1. Al<sub>3</sub>Ni<sub>2</sub>Nb [P4/mmm, tetragonal]: PET-OMat-S (machine-learned potential) bulk modulus 155 GPa
2. HgZnSTe [I212121]: HISS calculated widest gap near the Fermi level 1.558 eV, calculated gap between filled and empty levels 1.558 eV
3. PdRh<sub>4</sub>Ta<sub>5</sub> [P4/mmm, tetragonal]: vdW-DF-C09 (remark: doubtful: it includes the strain energy of another functional's geometry) formation energy -0.44 eV per atom
4. Mg<sub>8</sub>N<sub>4</sub>HF<sub>3</sub> [R-3m, rhombohedral]: LC-ωPBE onset of strong absorption (10 per μm) 8.824 eV, reflectance at 589 nm 5.420 %, refractive index at 589 nm 1.607, extinction coefficient at 589 nm 0.000, refractive index at 193 nm 1.723, extinction coefficient at 193 nm 0.000
5. BaPtPdIn2 [P4/nmm], neutral Ba interstitial, 30-atom cell, from the pure elements: r²SCAN formation energy 2.25 eV
6. Al<sub>3</sub>Fe<sub>4</sub>, thin (001)-oriented layer, t<sub>film</sub> ≈ 10 Å, surface ∥ parent {100}_cubic, outermost Al → Si: r²SCAN density of states within about 0.2 eV of the Fermi level 0.504 states/eV per atom, spin polarisation near the Fermi level -15.11 %, largest spin moment on one atom 2.557 μB
7. Ca2RhF8 [C2/m], (001) surface, 8.5 Å film: r²SCAN surface energy 0.52 J/m²
8. CrB-type VB [Cmcm], (100) surface, 4.5 Å film: HSE work function 4.11 eV
9. Zr2MoN3 [C2/m]: HSE calculated band gap 0.00 eV
10. CdZnSiF<sub>8</sub> [Cm, monoclinic]: LDA (remark: doubtful: it includes the strain energy of another functional's geometry) energy of mixing from Zn2SiF8 and Cd2SiF8 in the C2/m structure 8.810 meV/atom
11. CaCs<sub>2</sub>I<sub>4</sub> [I4/mmm, tetragonal], (100) surface plane, 6.0 Å thick layer: HSE electron affinity 1.53 eV
12. CuDySb<sub>2</sub> [P4/nmm, tetragonal], (100) surface plane, 4.3 Å thick layer: GGA-PBEsol surface energy 0.78 J/m²
13. NbCo2Al3 [P4/mmm], (110) surface, 6.0 Å film: GGA-PBEsol work function 4.59 eV
14. HgTi<sub>2</sub>Br<sub>4</sub> [C2/m, monoclinic], (010) surface plane, 5.2 Å thick layer: HISS ionization potential 4.88 eV
15. CaLiAs [P4/nmm, tetragonal], (001) surface plane, 13.7 Å thick layer: HISS electron affinity 1.32 eV
16. Ni<sub>2</sub>Co, thin (001)-oriented layer, about 10 Å thick, with silicon in place of the outermost nickel: GGA-PBEsol mean distance to the nearest neighbour 2.390 Å, height between the outermost atoms 8.736 Å, distance from a replaced site to the nearest atom of the rest of the film 2.354 Å
17. Ni<sub>3</sub>Pt<sub>2</sub>Co<sub>2</sub> [R3m, rhombohedral], Cu incorporated on the Ni sublattice (CuNi) (site 2 of 3), with 16.7% copper: GGA-PBEsol (remark: doubtful: differences from other cells or methods may come from unequal k-meshes, smearings or other settings) net spin moment of the cell 11.47 μB
18. VTi<sub>2</sub>Zr<sub>2</sub>N<sub>5</sub> [I4mm, tetragonal], (110) surface plane, 4.4 Å thick layer: PBEsol+DMFT largest lasting moment of a d shell in the paramagnet 0.943 μB, largest instantaneous moment of a d shell 1.980 μB, mass enhancement of the quasiparticles 1.573
19. Zn<sub>2</sub>BeS<sub>3</sub> [Imm2, orthorhombic]: r2SCAN+D3(BJ)-ATM formation energy -1.10 eV per atom
20. Ag<sub>5</sub>Ti<sub>2</sub> [I4/mmm, tetragonal], (110) surface plane, 6.1 Å thick layer: r²SCAN work function 4.11 eV
21. Zn<sub>2</sub>MoHf<sub>2</sub> [Cmmm, orthorhombic]: rev-vdW-DF2 density of states within about 0.2 eV of the Fermi level 0.822 states/eV per atom
22. Ni<sub>3</sub>La<sub>4</sub>Sb<sub>8</sub> [P-4m2, tetragonal], Bi incorporated on the Sb sublattice (BiSb) (site 3 of 4), with 12.5% bismuth: vdW-DF3-opt2 density of states within about 0.4 eV of the Fermi level 0.575 states/eV per atom
23. ordered Mg<sub>0.25</sub>Cd<sub>0.75</sub>S<sub>0.75</sub>Se<sub>0.25</sub> [P1, triclinic], Cu incorporated on the Cd sublattice (CuCd) (next to 3 S and 1 Se), on 1 of 12 sublattice sites: B3PW91 net spin moment of the cell 1 μB, largest spin moment on one atom 0.411 μB
24. Pd<sub>2</sub>Sc<sub>2</sub>Ge<sub>3</sub> [Cmcm, orthorhombic], (010) surface plane, 8.8 Å thick layer: r²SCAN surface energy 0.96 J/m²
25. OsYRa<sub>2</sub>O<sub>6</sub> [Fm-3m, cubic]: r2SCAN+D3(BJ)-ATM (remark: not the ground state) largest spin moment on one atom 1.607 μB
26. Au<sub>4</sub>Pd<sub>4</sub>RuBa<sub>3</sub> [P2, monoclinic]: r2SCAN+rVV10 density of states within about 0.4 eV of the Fermi level 0.560 states/eV per atom
27. AlRbS<sub>2</sub> [Ama2, orthorhombic]: N12 (remark: doubtful) hole mass (harmonic mean over directions) 2.756 m_e
28. BiY<sub>2</sub>O<sub>2</sub> [I4/mmm, tetragonal], N incorporated on the O sublattice (NO), on 1 of 10 sublattice sites: GGA-PBEsol substitution energy 4.09 eV
29. RbKMn2F6 [I-42m]: r²SCAN (remark: not the ground state; doubtful: it includes the strain energy of another functional's geometry) energy of mixing from KMnF3 and RbMnF3 in the I4/mcm structure 1.896 meV/atom
30. ordered In<sub>0.5</sub>Ga<sub>0.5</sub>VO<sub>4</sub> [P2, monoclinic]: HSE calculated band gap 3.05 eV
31. GaHg<sub>2</sub>AgSe<sub>2</sub>S<sub>2</sub> [Fmm2, orthorhombic]: r²SCAN mean electron effective mass 0.05 electron masses
32. Cu<sub>3</sub>Pd<sub>4</sub>Mn [P4/mmm, tetragonal], Ag incorporated on the Cu sublattice (AgCu) (site 2 of 3), on 1 of 12 sublattice sites: MACE-MPA-0 (machine-learned potential) (remark: not the ground state) substitution energy 0.45 eV